DFT results

Task: estimate the r2SCAN+rVV10 result for Mn2InO4 in Imma.
Answer: formation enthalpy -1.96 eV/atom

Task: estimate the r2SCAN result for YCuTeSe in P3m1.
Answer: formation enthalpy -1.25 eV/atom

Q: What does r2SCAN give for YPt2Ga in Cmcm?
A: The formation enthalpy is -1.13 eV/atom.

Q: What does r2SCAN+rVV10 give for Cs2ZnSnS4 in C2?
A: The formation enthalpy is -1.09 eV/atom.

Task: estimate the r2SCAN result for Au4SiO4 in P42/nmc.
Answer: formation enthalpy -0.84 eV/atom

Q: What does PBE give for TaFeSi in Pnma?
A: The formation enthalpy is -0.62 eV/atom.

Q: What does r2SCANh give for Pb2YF7 in P1?
A: The formation enthalpy is -3.37 eV/atom.

Task: estimate the PBE result for NbMoB in Fmmm.
Answer: formation enthalpy -0.41 eV/atom

Task: estimate the r2SCAN+U result for Cd2Ni3O5 in R-3m.
Answer: formation enthalpy -1.21 eV/atom

Q: What does r2SCAN give for TbHoAl4 in F-43m?
A: The formation enthalpy is -0.58 eV/atom.

Task: estimate the r2SCAN+rVV10 result for Tl2C15F2 in P1.
Answer: formation enthalpy -0.37 eV/atom

Q: What does r2SCAN give for La2Zn9Al8 in R-3m?
A: The formation enthalpy is -0.22 eV/atom.

Task: estimate the r2SCAN+rVV10 result for PbF4 in P4/nbm.
Answer: formation enthalpy -2.06 eV/atom
When PbF4 (I4/mmm) is measured, the formation enthalpy is -225.1 kcal/mol, or -1.952 eV/atom (single crystal, 298 K).

Q: What does r2SCAN give for La2Rh3B2 in Cmcm (no spin)?
A: The formation enthalpy is -0.65 eV/atom.

Q: What does r2SCAN give for ZnAu2RhO4 in P2/m?
A: The formation enthalpy is -0.79 eV/atom.

Task: estimate the r2SCAN result for Lu2Ge2O7 in P41212.
Answer: formation enthalpy -2.82 eV/atom